* 3C-SiC, substitutional beryllium on the silicon site (Be_Si): HSE (remark: may be too deep) full width at half maximum of the emission band at 300 K for hole capture at charge -2 0.40 eV